Simulation summary

According to PBEsol, CsGaF₄ (No. 123) has a lowest optical phonon at the zone centre (negative if imaginary) of 54.22 cm⁻¹.
At the r²SCAN level, C54 RuAl₂ (+1.5% uniaxial deformation along [010], cell otherwise fixed) shows a lowest optical phonon at the zone centre (negative if imaginary) of 131.6 cm⁻¹.
According to PET-MAD-S 1.6 (machine-learned potential), HfTaNb₂Ge₂ (No. 107) has a lowest optical phonon at the zone centre (negative if imaginary) of 77.71 cm⁻¹.
According to r²SCAN, BaHfAs₂O₈ (No. 12) has a lowest optical phonon at the zone centre (negative if imaginary) of 27.08 cm⁻¹, a mean electronic relative permittivity of 3.041 and a long-wavelength refractive index (mean over directions) of 1.744.
According to r²SCAN, InGa₅AlP₇ (No. 160) has a lowest optical phonon at the zone centre (negative if imaginary) of 42.52 cm⁻¹, a mean lattice thermal conductivity at 300 K of 39.43 W/(m K), a lattice thermal conductivity across the c axis at 300 K of 47.04 W/(m K), a lattice thermal conductivity along the c axis at 300 K of 24.22 W/(m K) and a mean lattice thermal conductivity at 300 K with a single isotope of each element of 41.05 W/(m K).
At the r²SCAN level, ScIrCoIn (F-43m) shows a lowest optical phonon at the zone centre (negative if imaginary) of 162.0 cm⁻¹.
According to PET-OMAD-S (machine-learned potential), PdAgZn₂ (No. 225) has a lowest optical phonon at the zone centre (negative if imaginary) of 122.5 cm⁻¹.
As measured, unstrained SiC (phase not stated) has an electronic permittivity of 6.7 (table mostly at 300 K) and a refractive index of 2.68. At the r²SCAN level, 8H-SiC (No. 186) (+3% uniaxial deformation along [1-100], cell otherwise fixed) shows a lowest optical phonon at the zone centre (negative if imaginary) of 113.3 cm⁻¹, a mean electronic relative permittivity of 6.682 and a long-wavelength refractive index (mean over directions) of 2.585.
At the PBEsol level, Sc2TiGaC (P4/mmm) shows a lowest optical phonon at the zone centre (negative if imaginary) of 127.1 cm⁻¹.
At the r²SCAN level, In2Al3N5 (R3m) (+2% biaxial strain in the (0001) plane, other dimensions held) shows a lowest optical phonon at the zone centre (negative if imaginary) of 65.65 cm⁻¹, a mean electronic relative permittivity of 5.515 and a long-wavelength refractive index (mean over directions) of 2.348.
According to HSE06, Mg₃Pt₃Ge (No. 166) has a lowest optical phonon at the zone centre (negative if imaginary) of -40.97 cm⁻¹.
According to r²SCAN, Cs₂K₂CdP₂ (No. 166) has a lowest optical phonon at the zone centre (negative if imaginary) of 36.70 cm⁻¹, a mean lattice thermal conductivity at 300 K of 0.780 W/(m K), a lattice thermal conductivity across the c axis at 300 K of 0.834 W/(m K), a lattice thermal conductivity along the c axis at 300 K of 0.674 W/(m K) and a mean lattice thermal conductivity at 300 K with a single isotope of each element of 0.782 W/(m K).